Simulation summary

Task: estimate the r²SCAN result for CmIr2 in Fd-3m, #227.
Answer: d(log moment)/d(log volume) 0.15 and bulk modulus (K) 207 GPa

Task: estimate the r²SCAN result for MnIr3 in P63/mmc.
Answer: d(log moment)/d(log volume) 1.44 and bulk modulus (K) 280 GPa